crystal  case  theory  remark  result
Si(111) with one H on each top Si atom  etch step (*Si)SiBr3 + HF(g) + H2O(g) → *SiH + H2O(g) + SiBr3F(g) (HF breaking the last Si-Si back bond, with H2O as the proton's relay), periodic surface cell, 1.15 nm² in area  r2SCAN+rVV10  the saddle covers only a later part of the step  Si-F distance at the transition state (a bond that the reaction forms) 1.62 Å; O-H distance at the transition state (a bond that the reaction forms) 1.00 Å; Si-H distance at the transition state (a bond that the reaction forms) 2.16 Å; F-H distance at the transition state (a bond that the reaction breaks) 2.53 Å; O-H distance at the transition state (a bond that the reaction breaks) 1.07 Å; Si-Si distance at the transition state (a bond that the reaction breaks) 3.19 Å
the gas-phase reaction HfCl4(NH2Me) → HfCl4 + MeNH2  -  ωB97M-V//PBE0-D3(BJ)  not checked against measurements  bond dissociation enthalpy at 298 K 109.3 kJ/mol; Gibbs energy of reaction at 298 K and 1 bar 64 kJ/mol; Gibbs energy of reaction at 500 K and 1 bar 33 kJ/mol; Gibbs energy of reaction at 700 K and 1 bar 3 kJ/mol
reactant complex of the gas-phase reaction HfCpCl3 + SiF(OH)(OSiH3)2 → Hf(OSiF(OSiH3)2)Cl3 + CpH  singlet; second reactant: a molecular model of a silanol beside a fluoride; surface modeled: silica  r2SCAN-D4//ωB97X-D3(BJ)  not checked against measurements  enthalpy at 298 K relative to the separated reactants -49.7 kJ/mol
the gas-phase dissociative electron attachment e⁻ + VOCl → VO⁻ + Cl  -  CCSD(T)//ωB97X-D3(BJ)  not checked against measurements; some of this molecule's thresholds have a large triples correction; spin-contaminated  thermochemical threshold energy at 0 K 3.25 eV
Mo(110) (clean surface)  H2 adsorbed, 1.12 nm² supercell, gas pressure 10 Pa  transition-state theory on r2SCAN+rVV10  -  log10 of the equilibrium fractional coverage by the intact molecule, ignoring reactions (250 °C) -5.0
amorphous oxide with a metal composition of In:Ga:Zn = 1:3:6  O atom (bonded to 2 In and 2 Zn; 2.76 Å from the defect) at an O vacancy holding one H (charge -1; as H on metal; the missing O was bonded to 1 In and 2 Zn; nearest metals Zn at 1.8 Å, In at 2.1 Å, Zn at 2.8 Å, Zn at 2.8 Å and Zn at 3.0 Å)  LAK on r2SCAN geometries  such values missed their lab check; a learned potential made the glass; it may ionize in a larger cell; metals trap two of the electrons, and in HSE06 such forms are almost never as stable as charge +1  quadrupole coupling C_Q of ¹⁷O -1.97 MHz
the aqueous cleavage of the Ge-Si bond of Ge(SiH3)(OH)2-SiH3 (a cluster model of SiGe) by F⁻  no further explicit waters, etchant at 1 mol/L, associative path  ωB97M-V/SMD//B3LYP-D4  this method missed its lab check; with so few waters the separated reactants lie too high, so the etchant seems too reactive  Gibbs energy of the reactant complex relative to the separated reactants (25 °C) -23.0 kJ/mol; Gibbs energy of the first transition state relative to the separated reactants (Ge-F forms, 25 °C) -12.6 kJ/mol; Gibbs energy of the first intermediate relative to the separated reactants (adduct, 25 °C) -32.2 kJ/mol; Gibbs energy of the second transition state relative to the separated reactants (Ge-Si breaks, 25 °C) 41.7 kJ/mol; Gibbs energy of the second intermediate relative to the separated reactants (with the bond broken and a new group on the center, 25 °C) 36.8 kJ/mol; Gibbs energy of the third transition state relative to the separated reactants (H transfer, 25 °C) 50.3 kJ/mol
the aqueous conversion of [MoO2(C6H5O2)2] (octahedral, singlet, ligand bound by 2 phenolic O and 2 phenolic OH, protonated at coordinated phenolic O ×2) to [MoO2(C6H5O2)(C6H6O2)(OH)] (octahedral, singlet, ligand bound by 1 phenolic O and 2 phenolic OH, protonated at coordinated phenolic O ×2 and phenolic O)  balanced by liquid water; ligand, in any protonation state: catecholate  ωB97M-V/SMD//B3LYP-D4 with 12 explicit outer waters and a learned potential's vibrations  not checked against measurements; unsure by about 10 kJ/mol  standard Gibbs energy change at 25 °C 23.0 kJ/mol
gas-phase insertion TS for SiH2Cl2 + SiF2 → SiH2ClSiClF2  on the S = 0 spin surface  ωB97X-D3(BJ)  -  magnitude of the imaginary frequency 225 cm-1; total Hirshfeld charge on the first reactant's atoms 0.00 e
InGaZnO4 (amorphous, low density, 4.75 g/cm³)  O atom (of a hydroxyl; neighbours Ga at 1.85 Å (which has 4 O), In at 2.40 Å (5 O), In at 2.46 Å (5 O); H at 1.009 Å; 1.01 Å from the defect) at interstitial H (charge -1; as a hydroxyl; nearest metals Ga at 2.4 Å, Zn at 2.5 Å, In at 2.5 Å, Zn at 3.0 Å and In at 3.0 Å)  r2SCAN ΔSCF  a learned potential made the glass; it may ionize in a larger cell; metals trap two of the electrons, and in HSE06 such forms are almost never as stable as charge +1; without the cell's charged background, about 0.2 eV higher per unit of positive charge  core-level O 1s binding-energy shift (relative to its element's mean in the defect-free film) 1.16 eV
amorphous Si3N4 with 4.3 NH2 and 4.3 NH per nm²  reaction MoOF4 → MoOF3* + F* at a full inhibitor layer of acetic acid (bound by AcOH + NH2* → C2H3O2* + NH3; 4.3 per nm²), less one molecule per cell,, 1.16 nm² cell, gas at 10 Pa  transition-state theory on r2SCAN+rVV10  not checked against measurements; from a constrained structure, not a true saddle; its edge-sharing tetrahedra may be unusually reactive; one patch of a glass that a learned potential made; the slab has a lower form; the true top may be higher; with estimated vibrations  log10 of the prefactor of the reaction from the adsorbed state in s⁻¹ (400 °C) 12.7; log10 of the rate constant of the reaction from the adsorbed state in s⁻¹ (400 °C) 4.9
adsorbate-free Ru(0001) surface  ordered monolayer of the thiol C11H25NS (R-SH → RS* + ½ H2, R = 11-aminoundecyl), coverage 5.29 molecules nm⁻², 1 per surface cell  r2SCAN+rVV10 on rev-vdW-DF2 geometries  this kind of calculation missed its lab check; such changes were mostly too negative  change in work function on coating -2.68 eV
ZnO (zinc(II) oxide)  fluorine interstitial (F_i), μi = μi(pure element) for every species  rev-vdW-DF2 with HSE06 band edges  a lower state may be missing; not checked against measurements  formation energy with Fermi level in mid gap 0.08 eV; most stable charge with Fermi level in mid gap -1 e
the gas-phase dissociative electron attachment e⁻ + MoHF5 → MoHF4 + F⁻  -  r2SCAN-D4//ωB97X-D3(BJ)  not checked against measurements  thermochemical threshold energy at 0 K 0.52 eV
aqueous cleavage of the Ge-Ge bond of Ge(GeH3)(OH)2-GeH3 (a cluster model of germanium) by HF with H3O⁺  reactants plus 3 explicit H2O, preformed etchant complex conc. 1 M, associative mechanism  r2SCAN-D4/SMD//B3LYP-D4  this method missed its lab check; the change with temperature is unreliable; ωB97M-V's barriers for Ge and SiGe are far above those from measured etch rates  log10 of the Eyring rate per bond in s⁻¹ (80 °C, 1 mol/L of preassociated etchant) -9.4
4-atom Pt cluster on the Cu(111) surface  most stable structure located, not reacted with the substrate  RPBE  the same calculation in r2SCAN+rVV10 missed its lab check; a larger cell may hold a lower, longer shape  binding energy per atom against isolated adatoms (positive if bound) 0.35 eV; energy to detach one atom as an isolated adatom 0.34 eV; energy per atom relative to the bulk metal 0.65 eV; binding energy per atom against free atoms (positive if bound) 4.18 eV; energy to split into adsorbed clusters of 2 and 2 atoms 0.68 eV